DFT results

[MACE-MPA-0 (machine-learned potential)] Pd₂Mg₄YSr [Amm2]: lowest q = 0 optical phonon frequency ν_opt (minus sign if imaginary) = 67.60 cm^-1
[hybrid DFT (HSE06)] CoGeF4 [C2/c], at 3 GPa: volume = 12.6 Å³/atom